Simulation summary

With TASK, we obtain for interstitial H near the interface of amorphous Al2O3 on amorphous SiO2 (3.5 Å into the amorphous SiO2 from interface 2, bonded to 1 O at charge +1, bonded to 2 Al at charge -1) (remark: one site in one model; not converged with the cell's size; its depth differs with its charge; the same calculation in HSE06 missed its lab check) a (+1/-1) charge transition level above the VBM of amorphous Al2O3 of 2.85 eV.
With HSE06 hybrid DFT, we obtain for O-vacancy defect near the interface of an amorphous Al2O3 film on amorphous In3GaZn2O8 (distance to interface 1 = 5.2 Å, in a-Al2O3, Al coordination number 4) (remark: one site in one model; one charge is only metastable; a nearby site is lower; a lower state of another sort isn't counted; a lower structure may be missing; this method missed its lab check) a (+2/0) charge transition level above the VBM of amorphous Al2O3 of 3.61 eV and an E_CBM(a-Al2O3) − ε(+2/0) of 1.83 eV.
Calculations on O-vacancy defect near the interface of an amorphous Al2O3 film on amorphous InGaZnO4 (layer: amorphous Al2O3, distance from interface 1: 1.2 Å, bonded atoms: 2 Al + 1 Ga) with HSE06 hybrid DFT (remark: one site in one model; one charge is only metastable; includes a wider rearrangement of the stack; not converged with the cell's size; a lower structure may be missing; this method missed its lab check) yield a (+2/0) charge transition level above the VBM of amorphous Al2O3 of 2.87 eV and an E_CBM(a-Al2O3) − ε(+2/0) of 2.56 eV.
With HSE06 hybrid DFT, we obtain for interstitial-type O defect near the boundary of non-crystalline Al2O3 on non-crystalline InGa3Zn2O8 (6.4 Å into the amorphous InGa3Zn2O8 from interface 2, bonded to 1 O at charge +2, bonded to 1 Ga + 2 In + 1 Zn at charge -2) (remark: one site in one model; the defect moves or rebonds away from this site; this method missed its lab check) a (0/-2) charge transition level above the VBM of amorphous Al2O3 of 1.21 eV and an E_CBM(a-Al2O3) − ε(0/-2) of 4.22 eV.
With HSE06 hybrid DFT, we obtain for an O vacancy near the interface of amorphous Al2O3 on bixbyite In2O3(001) (2.4 Å into the bixbyite In2O3 from interface 1, at a site bonded to 4 In) (remark: one site in one model; one charge is only metastable; this method missed its lab check) a (+2/0) charge transition level above the VBM of amorphous Al2O3 of 2.92 eV, an E_CBM(a-Al2O3) − ε(+2/0) of 2.52 eV, an ε(+1/0) − E_VBM of bixbyite In2O3 of 2.68 eV, a transition level below conduction band of bixbyite In2O3 (+1/0) of -0.08 eV, a (+1/0) charge transition level above the VBM of amorphous Al2O3 of 2.83 eV and an E_CBM(a-Al2O3) − ε(+1/0) of 2.61 eV.